Computed values

| compound | space group | system | functional | result |
|---|---|---|---|---|
| tetragonal Hf3TaRu4 | P4/mmm | - | HISS | density of states within about 0.4 eV of the Fermi level 0.317 states/eV per atom |
| BaRu2BP | I4mm | neutral B interstitial, 25-atom cell | r2SCAN | density of states within about 0.4 eV of the Fermi level 0.461 states/eV per atom |
| TiS2 | P-3m1 | Cu substituting for Ti, 1 in 9 | rVV10 | density of states within about 0.4 eV of the Fermi level 0.333 states/eV per atom; spin polarisation near the Fermi level 0.59 %; net spin moment of the cell 1.488 μB; largest spin moment on one atom 0.349 μB |
| orthorhombic Ti2PtAl3 | Cmmm | - | r2SCAN | density of states within about 0.4 eV of the Fermi level 0.581 states/eV per atom |
| Ta2MnRu3 | P4/mmm | - | MS-PBEl | density of states within about 0.4 eV of the Fermi level 0.505 states/eV per atom; spin polarisation near the Fermi level 10.97 %; largest spin moment on one atom 3.856 μB |
| tetragonal Pd2CuAl | I4/mmm | iron on the palladium site, 6.25% Fe | HSE06 | density of states within about 0.4 eV of the Fermi level 0.233 states/eV per atom; spin polarisation near the Fermi level -9.98 %; net spin moment of the cell 2.413 μB; largest spin moment on one atom 2.925 μB |
| BaMgAg | I4/mmm | - | HSE06 | density of states within about 0.4 eV of the Fermi level 0.652 states/eV per atom |
| tetragonal Fe13Co2Pt | P4/mmm | - | WC | density of states within about 0.4 eV of the Fermi level 0.651 states/eV per atom; spin polarisation near the Fermi level -19.89 %; largest spin moment on one atom 2.661 μB |
| monoclinic Sc6SeS5 | C2/m | - | SG4 | density of states within about 0.4 eV of the Fermi level 0.521 states/eV per atom |
| VMo2NbS8 | Cm | - | TASK | density of states within about 0.4 eV of the Fermi level 0.476 states/eV per atom |
| rhombohedral Ba3SrPt3 | R-3 | - | LDA | density of states within about 0.4 eV of the Fermi level 0.466 states/eV per atom |
| triclinic In3AsSb2 | P1 | neutral indium-site vacancy (next to 1 As, 2 In and 3 Sb), 36-atom cell | PBEsol | density of states within about 0.4 eV of the Fermi level 0.401 states/eV per atom |
| Fe2P-type dipalladium silicide | - | aluminum on the palladium site (11-fold site), 8.33% Al | HISS | density of states within about 0.4 eV of the Fermi level 0.183 states/eV per atom |
| orthorhombic Hf3GaO | Cmcm | - | HSEsol+SOC | density of states within about 0.4 eV of the Fermi level 0.386 states/eV per atom |
| tetragonal ordered Hf1.5Zr0.5Rh | P4mm | - | optB88-vdW | density of states within about 0.4 eV of the Fermi level 0.775 states/eV per atom |
| hexagonal NiAg2Al3 | P-6m2 | neutral aluminum-site vacancy (3-fold site), 24-atom cell | r2SCAN | density of states within about 0.4 eV of the Fermi level 0.332 states/eV per atom |
| trigonal Zr2TiMo3N6 | P312 | neutral zirconium on the molybdenum site (site 3 of 3), 36-atom cell | r2SCAN | density of states within about 0.4 eV of the Fermi level 0.360 states/eV per atom |
| orthorhombic YNi3Zn2 | Cmmm | hafnium on the yttrium site, 1 in 6 | TM | density of states within about 0.4 eV of the Fermi level 0.643 states/eV per atom |
| H-phase Ti2AlN | - | fluorine on the nitrogen site, 1 in 8 | HSE06 | density of states within about 0.4 eV of the Fermi level 0.340 states/eV per atom |
| cubic MgTiCu4 | F-43m | neutral copper-site vacancy, 24-atom cell | HSE06 | density of states within about 0.4 eV of the Fermi level 0.473 states/eV per atom |
| tetragonal RhIn6 | P4/mmm | - | BLYP | density of states within about 0.4 eV of the Fermi level 0.490 states/eV per atom |
| orthorhombic Ru2PtAl3 | Cmmm | cadmium on the aluminum site (14-fold site), 1 in 12 | r2SCAN | density of states within about 0.4 eV of the Fermi level 0.411 states/eV per atom |
| bcc elemental iron | Im-3m | substitutional tantalum, 1 in 32 | PBEsol | density of states within about 0.4 eV of the Fermi level 0.872 states/eV per atom; spin polarisation near the Fermi level 29.77 %; net spin moment of the cell 66.63 μB; largest spin moment on one atom 2.379 μB |
| tetragonal SrIr2In2 | I4/mmm | cadmium on the indium site, 1 in 10 | optB88-vdW | density of states within about 0.4 eV of the Fermi level 0.511 states/eV per atom |